r2SCAN+rVV10 predicts that the etch step *AlCl + *Cl → AlCl2(g) (the Al is an adatom, and takes Cl from the terrace) on Al(111) with 3.6×10¹⁴ cm⁻² Cl adsorbed on the terrace (1.10 nm² cell) (remark: not checked against measurements; another form of the site takes a further ligand with no barrier; other bonds change too; the saddle may be that of another motion) has a barrier height measured from the initial state of the reaction path of 0.42 eV and an E_TS − E_products(ads) of 0.53 eV. HSE06-D3(BJ)//r2SCAN+rVV10 predicts that the reaction O-H* + SiMe(NMe2)3 → O-SiMe(NMe2)2* + HNMe2 (SiMe(NMe2)3 = tris(dimethylamino)(methyl)silane) on amorphous HfO2 with 6.7 OH per nm² (1.19 nm² cell) (remark: r2SCAN+rVV10 missed its lab check on barriers; one patch of a glass that a learned potential made) has a reaction barrier from the adsorbed state of 1.13 eV and a TS energy relative to separated reactants of -0.21 eV. r2SCAN+rVV10 gives the etch step (*O)3SiH + HF(g) + H2O(g) → (*O)2SiHF + *OH + H2O(g) (HF breaking the Si-O back bond, with H2O as the proton's relay) on α-cristobalite SiO2(101) with 4.9 single silanols per nm² (1.63 nm² cell) (remark: this method missed its lab check on barriers) an activation energy E_a with respect to the adsorbed reactant state of 1.12 eV, a barrier height relative to the separated reactants of -0.24 eV and a transition-state energy relative to the adsorbed products of 0.31 eV. RPBE//r2SCAN+rVV10 predicts that the reaction Mg (adatom) + Ga (top layer) → Mg (top layer) + Ga (adatom) (an adatom's exchange into the top layer) on clean GaAs(110) (1.35 nm² cell) (remark: not checked against measurements) has a forward reaction barrier, E_a,fwd of 1.00 eV and a barrier for the reverse reaction of 0.87 eV.